CaNiGa2 [Cmcm] by r2SCAN -> ε″ (interband, 3 eV) 12, ε″ (interband, 5 eV) 6.0
intermetallic MgZr2Au2 [P4/mbm] by r2SCAN -> ε″ (interband, 0.5 eV) 43, ε″ (interband, 0.75 eV) 48, ε″ (interband, 1 eV) 44, ε″ (interband, 1.25 eV) 32, ε″ (interband, 1.5 eV) 27, ε″ (interband, 2 eV) 19
Bi2Cu2O4S2Sc [I4/mmm] by r2SCAN+rVV10 -> ε″ (interband, 0.5 eV) 11, ε″ (interband, 0.75 eV) 1.0, ε″ (interband, 1 eV) 0.33, ε″ (interband, 1.25 eV) 0.76, ε″ (interband, 1.5 eV) 2.8, ε″ (interband, 2 eV) 0.82
intermetallic RhCuSn4 [I41/amd] by r2SCAN -> ε″ (interband, 3 eV) 13, ε″ (interband, 5 eV) 8.3
ordered Ba0.25Sr0.75Zn2 [P3m1] by r2SCAN -> ε″ (interband, 3 eV) 10, ε″ (interband, 5 eV) 4.4
intermetallic VCoIr [P63/mmc] by r2SCAN -> ε″ (interband, 3 eV) 35, ε″ (interband, 5 eV) 9.5
Hf2ZrPd [P4/mmm] by r2SCAN -> ε″ (interband, 0.5 eV) 85, ε″ (interband, 0.75 eV) 63, ε″ (interband, 1 eV) 41, ε″ (interband, 1.25 eV) 27, ε″ (interband, 1.5 eV) 37, ε″ (interband, 2 eV) 24
Sr2MnCrO6 [P4/mmm] by r2SCAN+U -> ε″ (interband, 0.5 eV) 0.35, ε″ (interband, 0.75 eV) 3.5, ε″ (interband, 1 eV) 3.2, ε″ (interband, 1.25 eV) 1.8, ε″ (interband, 1.5 eV) 1.9, ε″ (interband, 2 eV) 2.8
intermetallic Zr3Co [Pnma] by r2SCAN -> ε″ (interband, 0.5 eV) 91, ε″ (interband, 0.75 eV) 64, ε″ (interband, 1 eV) 51, ε″ (interband, 1.25 eV) 40, ε″ (interband, 1.5 eV) 34, ε″ (interband, 2 eV) 24
intermetallic ThGa2 [I41/amd] by r2SCAN -> ε″ (interband, 0.5 eV) 72, ε″ (interband, 0.75 eV) 48, ε″ (interband, 1 eV) 30, ε″ (interband, 1.25 eV) 28, ε″ (interband, 1.5 eV) 24, ε″ (interband, 2 eV) 24
intermetallic TaAu8 [I4/mmm] by r2SCAN -> ε″ (interband, 0.5 eV) 107, ε″ (interband, 0.75 eV) 65, ε″ (interband, 1 eV) 38, ε″ (interband, 1.25 eV) 29, ε″ (interband, 1.5 eV) 24, ε″ (interband, 2 eV) 13
UIr2 [Fd-3m] by r2SCAN -> ε″ (interband, 0.5 eV) 60, ε″ (interband, 0.75 eV) 71, ε″ (interband, 1 eV) 56, ε″ (interband, 1.25 eV) 42, ε″ (interband, 1.5 eV) 49, ε″ (interband, 2 eV) 36
intermetallic TaPd2Ag [P4/mmm] by r2SCAN -> ε″ (interband, 0.5 eV) 80, ε″ (interband, 0.75 eV) 43, ε″ (interband, 1 eV) 30, ε″ (interband, 1.25 eV) 26, ε″ (interband, 1.5 eV) 25, ε″ (interband, 2 eV) 15
NaCl-type erbium antimonide by r2SCAN+rVV10 -> ε″ (interband, 0.5 eV) 4.2, ε″ (interband, 0.75 eV) 0.82, ε″ (interband, 1 eV) 7.3, ε″ (interband, 1.25 eV) 16, ε″ (interband, 1.5 eV) 14, ε″ (interband, 2 eV) 12
tungsten silicide (W3Si4) [I4/mmm] by r2SCAN -> ε″ (interband, 0.5 eV) 36, ε″ (interband, 0.75 eV) 21, ε″ (interband, 1 eV) 17, ε″ (interband, 1.25 eV) 20, ε″ (interband, 1.5 eV) 20, ε″ (interband, 2 eV) 25
intermetallic La2Cu3AuGa4 [P-4m2] by r2SCAN -> ε″ (interband, 0.5 eV) 72, ε″ (interband, 0.75 eV) 40, ε″ (interband, 1 eV) 27, ε″ (interband, 1.25 eV) 21, ε″ (interband, 1.5 eV) 20, ε″ (interband, 2 eV) 16
barium yttrium chromium oxide (Ba2YCr3O8) [P4/mmm] by r2SCAN+U -> ε″ (interband, 0.5 eV) 0.10, ε″ (interband, 0.75 eV) 0.12, ε″ (interband, 1 eV) 0.21, ε″ (interband, 1.25 eV) 0.58, ε″ (interband, 1.5 eV) 1.7, ε″ (interband, 2 eV) 0.74
intermetallic Zr2ZnAl [I4/mmm] by r2SCAN -> ε″ (interband, 3 eV) 15, ε″ (interband, 5 eV) 8.9
Mg2Pd4InSb [R-3m] by r2SCAN -> ε″ (interband, 0.5 eV) 57, ε″ (interband, 0.75 eV) 29, ε″ (interband, 1 eV) 19, ε″ (interband, 1.25 eV) 11, ε″ (interband, 1.5 eV) 6.6, ε″ (interband, 2 eV) 4.0
intermetallic Zr4CoAl [I422] by r2SCAN -> ε″ (interband, 3 eV) 11, ε″ (interband, 5 eV) 9.2
intermetallic TaNb2W5 [I4/mmm] by r2SCAN -> ε″ (interband, 3 eV) 20, ε″ (interband, 5 eV) 24
YScAl2 [P4/mmm] by r2SCAN -> ε″ (interband, 3 eV) 16, ε″ (interband, 5 eV) 4.9
intermetallic La3Zr [I4/mmm] by r2SCAN -> ε″ (interband, 3 eV) 11, ε″ (interband, 5 eV) 3.9
intermetallic LaMg11Zn [C2/m] by r2SCAN -> ε″ (interband, 0.5 eV) 89, ε″ (interband, 0.75 eV) 70, ε″ (interband, 1 eV) 58, ε″ (interband, 1.25 eV) 57, ε″ (interband, 1.5 eV) 42, ε″ (interband, 2 eV) 19